Calculations on Sr4Ir6O19 (I23) with DFT (r2SCAN) yield a mean Bader atomic volume of strontium of 18.1 Å³, a mean Bader atomic volume of iridium of 11.0 Å³ and a mean Bader atomic volume of oxygen of 13.5 Å³.
Calculations on Na2RhCuH6 (P-3m1) with DFT (r2SCAN) yield an E_above_hull of 23 meV atom⁻¹, a cohesive energy (E_coh) of 2.82 eV atom⁻¹ and a density ρ of 3.26 g/cm3.
With r²SCAN shifted to the HSE06 gap, we obtain for LiSr2Co2N3 (C2/c) a calculated onset–gap separation (E_onset − E_gap) of 0.11 eV, a threshold energy for direct absorption of 10 per micrometer of 2.27 eV, a direct-transition absorption coefficient α(589 nm) of 3.6 per μm and a maximum theoretical PV efficiency for a 0.5-micrometer-thick absorber (direct absorption only) of 20.6 %.
With r²SCAN+U, we obtain for HgMnF6 (R-3) an electron density-of-states effective mass of 2.8 m₀, a CB effective density of states at 300 K of 1.1e+20 cm⁻³, an energy separation to the next conduction band of the same spin of 0.62 eV, a ΔE from CBM to opposite-spin CBM of 0.57 eV, a hole mass of 6.0 m₀ and a mdh* of 9.1 m₀.
Calculations on Ca3Th2PuP6 (C2/m) with r²SCAN+rVV10 yield a NN Pu–P separation of 2.83 Å, a NN Th–P separation of 2.89 Å and a NN Ca–P separation of 2.95 Å.
With r²SCAN shifted to the HSE06 gap, we obtain for LiMg2RuH7 (P63/mmc) a RI at 589 nm (polarization ⊥ c) of 2.06 and a refractive index at 589 nm for light polarized along c of 1.96.
With DFT (r2SCAN), we obtain for CuAl2O4 (Fd-3m) an average spin moment per Cu atom including induced moments of 0.99 Bohr magnetons.
With r²SCAN+U, we obtain for Tl2PuI2Br4 (C2/m) an occupation n_6s per Tl atom of 2.0, a normalized first moment of the occupied Tl 6s projected density of states about the VBM of -3.57 eV, an occupation n_6p per Tl atom of 0.7, an occupation n_6d per Pu atom of 2.3, an occupation n_5f per Pu atom of 5.0 and a normalized first moment of the occupied Pu 5f projected density of states about the VBM of -1.89 eV.
With hybrid DFT (HSE06), we obtain for TiI2Cl (Cmcm) a largest absolute integrated magnetization in any Ti atomic sphere of 0.77 Bohr magnetons.
Calculations on Zr3As2P (P-3m1) with DFT (r2SCAN) yield an interband imaginary permittivity ε″ at 3 eV of 12 and an interband imaginary permittivity ε″ at 5 eV of 11.
With r²SCAN+U, we obtain for BaYCuFeO5 (P4mm) a band gap pressure coefficient of 4.5 meV/GPa, a calculated band-gap deformation potential dE_g/d ln V of -0.47 eV, a d ln μ/d ln V of the magnetic moment μ of 0.12 and a bulk modulus B of 105 GPa.
Calculations on Ag5Se2F2 (C2/m) with DFT (r2SCAN) yield a spectral width of the hyperbolic regime of 0.21 eV and an average interband contribution to Im(ε) in the 800–2500 nm range of 6.1.